Simulation summary

According to r²SCAN, the triclinic LaTi7Ta8C16(301) surface (P-1) has a surface energy of 1.3 J/m2.
According to r2SCAN+U, the trigonal Ga4V2O9(0001) surface (P-3c1) has a surface energy of 1.2 J/m2.
At the GGA-PBEsol level, the monoclinic TiV5C4(100) surface (C2/m) shows a surface energy of 2.5 J/m2.
At the r2SCAN+rVV10 level, the monoclinic CrP2O7(011) surface (P21) (remark: may be polar) shows a surface energy of 0.8 J/m2.
At the RPBE level, the orthorhombic Pd3Au5(221) surface (Cmmm) shows a surface energy of 0.8 J/m2.
According to r²SCAN, the (100) surface of CaCu3Mn2Ru2O12 (C2/m) has a surface energy of 1.3 J/m2.
According to r²SCAN, the (100) surface of L12 Fe3Ga (Pm-3m) has a surface energy of 2.2 J/m2.
According to r²SCAN, the (111) surface of AlTa3N4 (Pm-3m) has a surface energy of 0.1 J/m2.
According to r²SCAN, the triclinic La8Sc7MoO24(11-1) surface (P-1) has a surface energy of 1.4 J/m2.
At the r²SCAN level, the rhombohedral Mn3CoSi4(10-11) surface (R3) shows a surface energy of 1.8 J/m2.
According to r²SCAN, the triclinic ordered BaSr0.875Ca0.125BiInO6(101) surface (P1) has a surface energy of 1.2 J/m2.
At the DFT-LDA level, the orthorhombic Pd5Al2Si(201) surface (Pbam) shows a surface energy of 1.6 J/m2.
According to r²SCAN, the rhombohedral Ti4C3N(01-18) surface (R-3m) has a surface energy of 1.6 J/m2.
At the r²SCAN level, the (211) surface of Zr6ZnGa (Pm-3) shows a surface energy of 1.7 J/m2.
At the r²SCAN level, the MnP-type PtGe(011) surface shows a surface energy of 1.0 J/m2.
According to r²SCAN, the (001) surface of Ag16Cu8TcP7Se32 (P1) has a surface energy of 0.3 J/m2.
According to r2SCAN+rVV10, the (110) surface of AgGaTe2 (I-42d) has a surface energy of 0.4 J/m2.
At the r2SCAN+rVV10 level, the (015) surface of BiCuSe2 (Pnma) shows a surface energy of 0.4 J/m2.
According to r2SCAN+rVV10, the cubic Ti2ReOs(100) surface (Fm-3m) has a surface energy of 3.7 J/m2.
At the r²SCAN level, the (210) surface of YIrAl (Pnma) shows a surface energy of 1.4 J/m2.
At the r2SCAN+rVV10 level, the tetragonal K3Ca2F7(100) surface (I4/mmm) shows a surface energy of 0.4 J/m2.
At the r²SCAN level, the (001) surface of SrTiN2 (P4/nmm) shows a surface energy of 0.8 J/m2.
At the r²SCAN level, the trigonal Hf3OsCu2(10-11) surface (P-3m1) shows a surface energy of 2.1 J/m2.
According to RPBE, the orthorhombic NiGe2(210) surface (Cmce) (spin polarisation off) has a surface energy of 0.6 J/m2.
At the DFT-LDA level, the orthorhombic YIrSi(101) surface (Pnma) shows a surface energy of 1.5 J/m2.
At the r2SCAN+rVV10 level, the orthorhombic AgPtAsS2(150) surface (Cmc21) shows a surface energy of 0.9 J/m2.
According to r²SCAN, the tetragonal BaMnCuAs2(102) surface (P4/nmm) has a surface energy of 0.7 J/m2.
At the r²SCAN level, the wolframite-type NiMoO4(111) surface shows a surface energy of 0.8 J/m2.
According to r²SCAN, the monoclinic Mn2Ga2Sn(310) surface (C2/m) has a surface energy of 0.8 J/m2.
At the r²SCAN level, the rhombohedral PbMgF6(0001) surface (R-3) shows a surface energy of 0.6 J/m2.
According to r²SCAN, the monoclinic Na2B2Se7(010) surface (C2/c) has a surface energy of 0.1 J/m2.
At the r²SCAN level, the tetragonal HfTi4N4(001) surface (I4/m) shows a surface energy of 1.6 J/m2.